Computed values

compound & system & theory & remark & electronic energy of the quartet relative to the doublet [eV] \\
\hline
gaseous W(CO)3⁺ & doublet, cation of: tricarbonyltungsten & ωB97M-V//ωB97X-D3(BJ) & - & 0.20 \\
gaseous RhO3 & name: rhodium trioxide & r2SCAN-D4//ωB97X-D3(BJ) & - & 0.46 \\
gaseous Mo(PhEt)(CO)⁻ & doublet, anion of: carbonyl(ethylbenzene)molybdenum & B2GP-PLYP-D3(BJ)//ωB97X-D3(BJ) & - & 0.56 \\
gaseous Mo(CO)2(PMe3)⁺ & doublet, cation of: dicarbonyl(trimethylphosphine)molybdenum & PBE0-D3(BJ)//ωB97X-D3(BJ) & - & 0.44 \\
gaseous RuH4⁺ & doublet, rearranged, cation of: ruthenium tetrahydride & PBE0-D3(BJ)//ωB97X-D3(BJ) & - & 0.14 \\
gaseous Ti(NMe2)2⁻ & doublet, anion of: bis(dimethylamido)titanium & ωB97M-V//ωB97X-D3(BJ) & - & 0.38 \\
gaseous IrH2F⁺ & doublet, cation of: fluorodihydridoiridium & PBE0-D3(BJ)//ωB97X-D3(BJ) & - & 0.49 \\
gaseous MoOClBr⁻ & doublet, anion of: bromochlorooxomolybdenum & B2GP-PLYP-D3(BJ)//ωB97X-D3(BJ) & - & 0.32 \\
gaseous RuOF & name: fluorooxoruthenium & PBE0-D3(BJ)//ωB97X-D3(BJ) & a ground state's spin is unsure & 0.09 \\
gaseous Mo(C6H6)(CO)⁻ & doublet, anion of: (benzene)(carbonyl)molybdenum & r2SCAN-D4//ωB97X-D3(BJ) & - & 0.23 \\
gaseous MoCp(OH)2 & name: (cyclopentadienyl)dihydroxomolybdenum & B2GP-PLYP-D3(BJ)//ωB97X-D3(BJ) & a ground state's spin is unsure & 0.00 \\
gaseous Ru(CNMe)⁻ & doublet, anion of: (methyl isocyanide)ruthenium & B2GP-PLYP-D3(BJ)//ωB97X-D3(BJ) & spin-contaminated & 0.65 \\
gaseous Mo(CO)2⁻ & doublet, anion of: dicarbonylmolybdenum & r2SCAN-D4//ωB97X-D3(BJ) & - & 0.27 \\
gaseous Mo(CO)2(PF3)⁺ & doublet, cation of: dicarbonyl(trifluorophosphine)molybdenum & B2GP-PLYP-D3(BJ)//ωB97X-D3(BJ) & - & 0.37 \\
gaseous Mo(CO)3⁺ & doublet, cation of: tricarbonylmolybdenum & r2SCAN-D4//ωB97X-D3(BJ) & - & 0.44 \\
gaseous ZrMe & name: methylzirconium & B2GP-PLYP-D3(BJ)//ωB97X-D3(BJ) & a ground state's spin is unsure; spin-contaminated & 0.08 \\